When CaY3H6 (space group R-3m) is calculated with GGA-PBE, the total magnetic moment per atom is 0.00 Bohr magnetons per atom.

When Cs2SrCaBr6 (space group C2/m) is calculated with HSE06 hybrid DFT, the calculated minimum direct band gap is 5.74 eV.

When Co2NiBe2 (space group I4/mmm) is calculated with r2SCAN meta-GGA, the maximum atomic magnetic moment μ_max is 1.64 μB, the saturation magnetization is 0.73 T, the abs((N_↑ − N_↓)/(N_↑ + N_↓)) at E_F is 52 % and the energy gain of the FM state over the most stable alternative spin configuration is 9 meV per magnetic atom.

When InAlP2 (space group Pna21) is calculated with r²SCAN+rVV10, the enthalpy of formation is -0.54 eV per atom.

We ran GGA-PBE on Rb4ZrS4 (space group P-421c) and found that its volume per atom is 36.0 Å3/atom.

When zinc-blende HgTe is calculated with r²SCAN+rVV10, the calculated density is 7.84 g/cm^3, the cohesive energy (E_coh) is 1.78 eV per atom and the D(E_F) is 0.005 per eV per atom. In the lab, HgTe (F-43m) shows a density of 8.0855 g/cm³ (coloradoite, X-ray) and a cohesive energy of 1.65 eV per atom.

We ran r²SCAN+U on VCl3 (space group C2/c) and found that its calculated density is 2.51 g/cm^3 and its energy relative to competing phases is 34 meV atom⁻¹. Experimentally, VCl3 (R-3) has a density of 2.87 g/cm³ (X-ray density).

We ran r2SCAN meta-GGA on Gd2MnOs3 (space group P6_3/mmc) and found that its maximum atomic magnetic moment μ_max is 7.18 μB, its saturation magnetization is 1.16 T, its abs((N_↑ − N_↓)/(N_↑ + N_↓)) at E_F is 38 % and its energy gain of the FM state over the most stable alternative spin configuration is -65 meV per magnetic atom.

When Ra2ZnAs2 (space group Ibam) is calculated with HSE06 hybrid DFT, the calculated minimum direct band gap is 1.41 eV.

When Zr2IrCu (space group Fm-3m) is calculated with r2SCAN meta-GGA, the enthalpy of formation is -0.55 eV per atom.

We ran r²SCAN+U on Ba3Mn2O5 (space group I213) and found that its enthalpy of formation is -2.26 eV per atom.

We ran r2SCAN meta-GGA on Zr2Mn3Cu (space group R-3m) and found that its enthalpy of formation is -0.15 eV per atom.